| Compound | Symmetry | System | Theory | Remark | Mean electron mass [electron masses] |
|---|---|---|---|---|---|
| HfAl2F8 | C2/m, monoclinic | ε_biax = +1% in the (010) plane | DFT (PBEsol) | doubtful | 6.41 |
| Cs2InSb | P21/m, monoclinic | under uniaxial strain of -0.5% in the [010] direction | revTPSS | doubtful | 0.98 |
| FrRb2TaTe4 | P-42c, tetragonal | P222-type order, 33% pairs of dissimilar atoms | optPBE-vdW | - | 0.79 |
| Cs3H2F | Immm, orthorhombic | - | DFT (PBEsol) | doubtful | 0.77 |